Computed values

Hf8Al2C3N3 (P-3m1), O substituting for N (site 2 of 2), 1 in 9 by r2SCAN → cell length a 3.249 Å, c-axis length 24.66 Å, average distance from the dopant site to its 6 nearest neighbors 2.310 Å, relative change in volume per atom 0.034 %
Ba2SrCaSe3S (No. 1) by r2SCAN → hole effective mass mh* harmonically averaged over directions 0.552 mₑ